Simulation summary

With r2SCAN on r2SCAN+rVV10 geometries, we obtain for a C atom (bonded to 3 H and Al; one of 2 alike) of intact adsorbed AlMe3 on pristine AlN (10-10) facet (areal coverage of 1.08 per square nanometer) (remark: at best metastable, as a reacted form is lower) a Bader charge of C (ground state) of -0.72 e, a Bader charge of C (with the core hole, counting its charge) of -1.38 e, an adsorbate's gain of Bader electrons with the core hole (which overstates the charge transfer) of 0.11 and a range of the initial-state C 1s shifts over the like atoms (highest less lowest) of 0.11 eV.

With r2SCAN on r2SCAN+rVV10 geometries, we obtain for a C atom (bonded to 3 H and In; one of 3 alike) of intact adsorbed InMe3 on (101)-oriented α-cristobalite SiO2 with surface concentrations of 2.4 × 10¹⁴ OSi(CH3)3/cm² and 2.4 × 10¹⁴ OH/cm² (areal coverage of 0.61 per square nanometer) (remark: one of several forms of this termination) a Bader charge of C (ground state) of -0.34 e, a Bader charge of C (with the core hole, counting its charge) of -1.23 e, an adsorbate's gain of Bader electrons with the core hole (which overstates the charge transfer) of 0.11 and a range of the initial-state C 1s shifts over the like atoms (highest less lowest) of 0.32 eV.

Calculations on a C atom (in C5HF6O2; bonded to 3 F and C; one of 2 alike) of reacted hexafluoroacetylacetone (enol) (split into C5HF6O2 (on Hf) and H (on O)) on hydroxylated monoclinic HfO2 (-111) facet with 2.3 terminal OH and 2.3 μ-OH groups per nm² (areal coverage of 0.76 per square nanometer) with r2SCAN on r2SCAN+rVV10 geometries (remark: other products may be lower) yield a Bader charge of C (ground state) of 1.85 e, a Bader charge of C (with the core hole, counting its charge) of 0.90 e, an adsorbate's gain of Bader electrons with the core hole (which overstates the charge transfer) of 0.11 and a range of the initial-state C 1s shifts over the like atoms (highest less lowest) of 0.21 eV.

Calculations on a C atom (in C2H5S; bonded to 2 H, C and S) of the adsorbed product of the step OH* + EtSH → SEt* + H2O on hydroxylated bixbyite Y2O3(111) substrate with 3.1 × 10¹⁴ bridging OH groups/cm² (areal coverage of 0.52 per square nanometer) with r2SCAN on r2SCAN+rVV10 geometries (remark: the product may have lower forms) yield a Bader charge of C (ground state) of -0.03 e, a Bader charge of C (with the core hole, counting its charge) of -1.04 e and an adsorbate's gain of Bader electrons with the core hole (which overstates the charge transfer) of 0.18.

With r2SCAN on r2SCAN+rVV10 geometries, we obtain for a C atom (bonded to O and W, and to Ni of the surface; one of 2 alike) of intact adsorbed W(CO)6 on clean NiSi(010) (Pnma setting, b the shortest axis) (areal coverage of 0.89 per square nanometer) (remark: the thin slab distorts; the surface is metastable, as it has a lower form; a bond of the surface opens) a Bader charge of C (ground state) of 0.78 e, a Bader charge of C (with the core hole, counting its charge) of 0.10 e, an adsorbate's gain of Bader electrons with the core hole (which overstates the charge transfer) of 0.99 and a range of the initial-state C 1s shifts over the like atoms (highest less lowest) of 0.14 eV.

With r2SCAN on r2SCAN+rVV10 geometries, we obtain for a C atom (bonded to 3 H and Si; one of 2 alike) of intact adsorbed SiMe2Cl2 on bare RuAl(110) (coverage 1.00 per nm²) (remark: at best metastable, as a reacted form is lower) a Bader charge of C (ground state) of -0.87 e and a range of the initial-state C 1s shifts over the like atoms (highest less lowest) of 0.21 eV.

Calculations on a C atom (bonded to O and 2 C, and to Ir of the surface; C-O 1.41 Å, C-C 1.44 to 1.50 Å, C-surface Ir 2.17 Å) of intact adsorbed acetylacetone (enol) on pristine iridium (111) substrate (areal coverage of 0.98 per square nanometer) with r2SCAN on r2SCAN+rVV10 geometries yield a Bader charge of C (ground state) of 0.41 e, a Bader charge of C (with the core hole, counting its charge) of -0.60 e and an adsorbate's gain of Bader electrons with the core hole (which overstates the charge transfer) of 0.87.

Calculations on a C atom (bonded to 3 H and N; one of 8 alike) of intact adsorbed Zr(NMe2)4 on amorphous InGaZnO4 with 6.9 OH per nm² (coverage 0.86 per nm²) with r2SCAN on r2SCAN+rVV10 geometries (remark: one small patch, and a learned potential made the glass; the surface is metastable, as it has a lower form; at best metastable, as a reacted form is lower) yield a Bader charge of C (ground state) of 0.41 e, a Bader charge of C (with the core hole, counting its charge) of -0.72 e, an adsorbate's gain of Bader electrons with the core hole (which overstates the charge transfer) of 0.13 and a range of the initial-state C 1s shifts over the like atoms (highest less lowest) of 0.68 eV.

With r2SCAN on r2SCAN+rVV10 geometries, we obtain for a C atom (in CH3AlCl; bonded to 3 H and Al) of the adsorbed product of the step O-H* + AlMe2Cl → O-AlMeCl* + CH4 on hydroxylated α-Al2O3(0001) slab carrying 15.3 bridging OH groups per square nanometer of surface (areal coverage of 0.73 per square nanometer) (remark: the product may have lower forms) a Bader charge of C (ground state) of -0.69 e, a Bader charge of C (with the core hole, counting its charge) of -1.33 e and an adsorbate's gain of Bader electrons with the core hole (which overstates the charge transfer) of 0.12.

Calculations on a C atom (bonded to H and 2 C, and to Si of the surface) of intact adsorbed RuCp2 on bare Si(100), with buckled dimers (p(2×2)) (coverage 0.85 per nm²) with r2SCAN on r2SCAN+rVV10 geometries (remark: partly dissociated, with a bond stretched by over 18%) yield a Bader charge of C (ground state) of -0.59 e, a Bader charge of C (with the core hole, counting its charge) of -1.29 e and an adsorbate's gain of Bader electrons with the core hole (which overstates the charge transfer) of 0.34.

Calculations on a C atom (bonded to H and 2 C; one of 4 alike) of intact adsorbed benzotriazole on pristine TiN (100) facet (areal coverage of 0.86 per square nanometer) with r2SCAN on r2SCAN+rVV10 geometries yield a Bader charge of C (ground state) of 0.04 e, a Bader charge of C (with the core hole, counting its charge) of -1.24 e, an adsorbate's gain of Bader electrons with the core hole (which overstates the charge transfer) of 0.95 and a range of the initial-state C 1s shifts over the like atoms (highest less lowest) of 0.21 eV.

With r2SCAN meta-GGA, we obtain for C bound to the Al vacancy in AlOs (Pm-3m, #221) (C adjacent to 4 Os and 1 Al) a Bader charge of C of -0.95 e and a Bader volume of C of 9.1 Å³.

Calculations on a surface C atom (bonded to 6 W; 1.4 Å below the surface's top heavy atom; one of 12 alike) of bare WC(0001), ending in W with r2SCAN on r2SCAN+rVV10 geometries yield a Bader charge of C (ground state) of -1.40 e and a Bader charge of C (with the core hole, counting its charge) of -1.51 e.

Calculations on a C atom (bonded to 2 H and C, and to 2 Mo of the surface) of intact adsorbed C2H4 on pristine molybdenum (110) substrate (areal coverage of 0.89 per square nanometer) with r2SCAN on r2SCAN+rVV10 geometries (remark: at best metastable, as a reacted form is lower) yield a Bader charge of C (ground state) of -0.43 e, a Bader charge of C (with the core hole, counting its charge) of -1.21 e and an adsorbate's gain of Bader electrons with the core hole (which overstates the charge transfer) of 0.70.

Calculations on a C atom (in C4H4S; bonded to H and 2 C, and to Ru of the surface; one of 2 alike) of reacted thiophene (rearranged) on bare Ru(0001) (coverage 0.99 per nm²) with r2SCAN on r2SCAN+rVV10 geometries (remark: other products may be lower) yield a Bader charge of C (ground state) of -0.07 e, a Bader charge of C (with the core hole, counting its charge) of -1.20 e, an adsorbate's gain of Bader electrons with the core hole (which overstates the charge transfer) of 0.88 and a range of the initial-state C 1s shifts over the like atoms (highest less lowest) of 0.34 eV.

Calculations on a C atom (bonded to H and 2 C; one of 3 alike) of intact adsorbed pyridine on clean Si0.5Ge0.5(100)-p(2×2) with buckled dimers (areal coverage of 0.82 per square nanometer) with r2SCAN on r2SCAN+rVV10 geometries (remark: one random arrangement of the alloy; less sure, as electrons probably drifted into a level that the hole pulls down) yield a Bader charge of C (with the core hole, counting its charge) of -1.22 e and an adsorbate's gain of Bader electrons with the core hole (which overstates the charge transfer) of 0.47.